Computed values

Compound, Space group, Functional, Result
In3As2N, Cmc21, GGA-PBEsol, max. Γ phonon freq. (computed cell) 491.7 cm-1; excess enthalpy over a mechanical mixture of P63mc InN and P63mc InAs 56.20 meV per atom
Pd2InAl2, C2/m, PET-OMat-S (machine-learned potential), max. Γ phonon freq. (computed cell) 315.2 cm-1